a switching path (energies and Berry phases in r²SCAN) predicts that δ-AlO(OH) [Pmn2_1, no. 31] has an intrinsic ferroelectric switching field Esw of 22.4 MV/cm.